DFT results

Task: estimate the r2SCAN+SOC result for a (001)-oriented Au2Mg8Pd surface (space group Immm) (12.5 Å thick).
Answer: work function 3.9 eV

Q: What does r2SCAN+rVV10 give for Ge3NiPt2Ti2Zr (space group Cm)?
A: The hole mass (harmonic mean over directions) is 0.602 m_e and the energy of mixing from Ti3Pt2NiGe3 and Zr3Pt2NiGe3 in the Imm2 structure is 15.12 meV/atom.

Task: estimate the HSE06 result for Ag2SeSiTe2 (space group Cmc21).
Answer: calculated band gap 1.2 eV

Task: estimate the HSE03 result for a (100)-oriented AlO6Ta2 surface (space group P42/mnm) (4.6 Å thick) (remark: doubtful).
Answer: work function 3.9 eV

Task: estimate the SevenNet-0 (machine-learned potential) result for a neutral N interstitial in LaFe3Ge2 (space group P63/mmc) (36-atom cell, from the pure elements).
Answer: defect formation energy -0.5 eV

Task: estimate the OFR2 result for CrN2W (space group Cm).
Answer: density of states within about 0.4 eV of the Fermi level 0.405 states/eV per atom and largest spin moment on one atom 2.541 μB

Task: estimate the HISS result for the neutral Vac(Rh) defect in PdRhV6 (space group Pm-3) (supercell size: 32 atoms).
Answer: density of states within about 0.4 eV of the Fermi level 0.745 states/eV per atom

Task: estimate the r²SCAN result for ordered LaAl0.75In0.25O (space group I4mm).
Answer: volume 23 Å³/atom

Task: estimate the PBEsol result for a (110) film of Ti3V (about 11 Å thick, with Ta for the outermost Ti).
Answer: density of states within about 0.2 eV of the Fermi level 1.666 states/eV per atom

Q: What does mBEEF give for Ca2Cu2Ga (space group Immm) (remark: doubtful: it includes the strain energy of another functional's geometry)?
A: The energy of formation is -0.3 eV/atom.

Q: What does GAM give for the As(Sn) defect in CoCuSnTi (space group F-43m) (sublattice concentration 1/8)?
A: The largest spin moment on one atom is 0.410 μB.

Q: What does PET-OMat-S (machine-learned potential) give for the (11-20) surface of Ag4Al3 (space group R-3m) (5.8 Å film)?
A: The surface energy is 0.9 J/m2.

Task: estimate the r2SCAN+D3(BJ) result for MoS8TaV2 (space group Imm2) (remark: doubtful: it includes the strain energy of another functional's geometry).
Answer: energy of formation -1.1 eV/atom

Q: What does OFR2 give for the neutral C(i) defect in GaNi2Y (space group P63/mmc) (32-atom simulation cell, with respect to the elemental phases) (remark: doubtful: it includes the strain energy of another functional's geometry)?
A: The defect formation energy is 0.4 eV.

Task: estimate the PBEsol result for the (101) surface of Zr4TiZn (space group P4/mmm) (9.0 Å film).
Answer: work function 3.5 eV

Task: estimate the r²SCAN result for the Sc(Ta) defect in LiNbO3-type lithium tantalate (sublattice concentration 1/14).
Answer: calculated widest gap near the Fermi level 3.646 eV and calculated gap between filled and empty levels 0.492 eV
When undoped LiTaO3 (R3c) is measured, the band gap is 4.7 eV.

Task: estimate the r²SCAN result for a (110)-oriented Ni8Pt surface (space group I4/mmm) (10.6 Å thick).
Answer: mean distance to the nearest neighbour 2.436 Å, distance between the film's outermost nuclei 8.911 Å and shortest distance between two atoms 2.403 Å

Q: What does optB88-vdW give for the Sb(Pt) defect (next to 5 Se and 1 Te) in ordered PtSe1.5Te0.5 (space group C2/m) (sublattice concentration 1/12)?
A: The density of states within about 0.4 eV of the Fermi level is 0.296 states/eV per atom.

Task: estimate the HSE06 result for the Lu(Sc) defect in 2H-CuO2Sc (5.56% Lu doping).
Answer: lattice constant a 3.236 Å, lattice constant c 11.37 Å, mean distance from the doped site to its 6 nearest neighbours 2.206 Å and change in volume per atom 0.801 %

Task: estimate the PBEsol+SOC result for the neutral V(Ti) defect in Ca2O4Ti (space group Fddd) (supercell size: 28 atoms) (remark: doubtful: the run may have ended in a false, metastable or unconverged electronic or spin state).
Answer: net spin moment of the cell 4 μB and largest spin moment on one atom 0.787 μB

Q: What does PBEsol give for Co3Fe2Pd3 (space group P-1)?
A: The lattice constant a is 2.674 Å, the lattice constant b is 4.378 Å, the lattice constant c is 8.628 Å, the density is 10.16 g/cm³, the mean distance to the nearest neighbour is 2.478 Å and the mean distance from Pd to its 12 nearest neighbours is 2.643 Å.

Task: estimate the HSE06 result for the (100) face of EuC2 (europium dicarbide) (space group I4/mmm) (9.5 Å thick).
Answer: work function 3.5 eV

Task: estimate the MACE-MPA-0 (machine-learned potential) result for BrMo6S7 (space group P1) (two solute atoms near each other).
Answer: interaction energy of the pair (negative for attraction) 0.264 eV

Q: What does r²SCAN give for Pd3V2 (space group Cmcm)?
A: The density of states within about 0.2 eV of the Fermi level is 1.242 states/eV per atom.

Q: What does HSE06 give for the Bi(Te) defect in Br4I2K2Te (space group I4/m) (sublattice concentration 1/4) (remark: doubtful: it includes the strain energy of another functional's geometry)?
A: The substitution energy is -0.6 eV.

Task: estimate the r²SCAN result for the Ge(Ga) defect (site 4 of 9) in Ga9Ir2 (space group Pc) (sublattice concentration 1/36).
Answer: lattice constant a 6.441 Å, lattice constant b 6.401 Å, lattice constant c 8.756 Å, mean distance from the doped site to its 12 nearest neighbours 2.907 Å and change in volume per atom -0.067 %

Task: estimate the MS0 result for a (001)-oriented MnSc2Si2Ti surface (space group P-4m2) (14.1 Å thick) (remark: doubtful).
Answer: net moment 0.2 μB/atom

Task: estimate the r²SCAN result for the (100) surface of Sc2ZrO (space group Cmmm) (4.8 Å film).
Answer: mean distance to the nearest neighbour 2.241 Å, distance between the film's outermost nuclei 2.794 Å and shortest distance between two atoms 2.189 Å

Q: What does r2SCAN+SOC give for Zn substituting for Pd (11-fold site) in Pd5AuAs (space group P4/mmm) (1 in 20) (remark: doubtful: it includes the strain energy of another functional's geometry)?
A: The substitution energy is -0.2 eV.

Q: What does HSE06 give for HfPd8Al2 (space group Immm) (remark: doubtful: it includes the strain energy of another functional's geometry)?
A: The energy of formation is -0.9 eV/atom.

Q: What does r2SCAN+D3(BJ)-ATM+SOC give for a (100)-oriented AgGa2LaRh surface (space group P4/nmm) (4.3 Å thick) (remark: doubtful: it includes the strain energy of another functional's geometry)?
A: The surface energy is 1.3 J/m2.

Task: estimate the PBEsol result for TaAsSe (space group Immm).
Answer: volume 18 Å³/atom